DFT results

Compound	Space group	System	Theory	Energy of oxygen adsorption with the revised Perdew–Burke–Ernzerhof (RPBE) functional [eV]
Sc2TiN3	C2/m	slab: large	RPBE	0.027